reaction Ir(chd)* + O* → Ir* + cyclo[CH(O)CHCH2CH2CHCH]* on Ir(211), chd: 1,3-cyclohexadiene / rev-vdW-DF2 (remark: the barrier may be far too high, as the path may not begin at the reactant's lowest pose) / length of the breaking Ir-C bond in the transition state: 3.81 Å / carbon-oxygen distance in the activated complex (bond being formed): 1.85 Å / imaginary frequency of the transition state (magnitude, rigid slab): 343 cm^-1 / total net Bader charge of the adsorbed species in the TS geometry: -0.54 e / ZPE correction to the forward barrier: -0.03 eV